DFT results

ZnMg7S8 (Cmmm, orthorhombic), Ag_{Mg} (site 1 of 4), 1 in 21 by SevenNet-0+D3(BJ) (machine-learned potential) -> substitution energy E_sub 3.2 eV
NbN (P-3m1, trigonal), C_{N}, 1 in 18 by DFT-r2SCAN -> substitution energy E_sub 1.7 eV
Ga2Al4As2PSb3 (Pm), Sn substituting for Ga (next to 1 As, 1 P and 2 Sb), 1 in 4 by DFT-PBEsol (remark: doubtful) -> substitution energy E_sub 1.0 eV
InSc2N3 (P-3m1, trigonal), Al_{In}, 1 in 6 by PW91 (remark: doubtful: it includes the strain energy of another functional's geometry) -> substitution energy E_sub -2.5 eV
NiFe2 (I4/mmm, tetragonal), Pt_{Fe}, under -2% of biaxial strain in the (001) plane, 1 in 18 by DFT-PBE -> substitution energy E_sub -0.2 eV
In2GaSb3 (Pm), Te substituting for Sb (site 2 of 6), 1 in 12 by DFT-PBEsol (remark: doubtful) -> substitution energy E_sub -0.1 eV
MoNbZr2C4 (P-1, triclinic), B_{C} (next to 2 Mo, 1 Nb and 3 Zr), 1 in 16 by PET-OMAD-S (machine-learned potential) -> substitution energy E_sub 0.2 eV
CuAuYLaO4 (P-6m2, hexagonal), Mn_{Cu}, 1 in 6 by DFT-r2SCAN -> substitution energy E_sub -0.5 eV